Simulation summary

alpha-quartz silicon(IV) oxide [P3221, no. 154], As substitutional on Si next to an O self-interstitial by r²SCAN -> metastable ε(-/2-) − E_v 6.08 eV
SrMgSi [Pnma, no. 62], Sr vacancy by HSE -> ε(0/-) − E_v 0.00 eV, E_c − ε(0/-) 0.35 eV, ε(-/2-) − E_v 0.03 eV, E_c − ε(-/2-) 0.32 eV
HgCd2S3 [Cc, no. 9], S self-interstitial, optimal growth conditions for forming the defect by r2SCAN+rVV10 with HSE06 band edges -> formation energy for E_F in the middle of the band gap 1.47 eV
NaPrTe2 [Fd-3m, no. 227], Zr substitutional on Pr by HSE (remark: further charges may be stable; 4f levels left out) -> ε(+/0) − E_v 1.38 eV, E_c − ε(+/0) 0.24 eV